hybrid DFT (HSE06) run on Sn4PbGeSi2 [Cm], +1.5% biaxial strain in the (001) plane finished: computed band gap E_g = 0.00 eV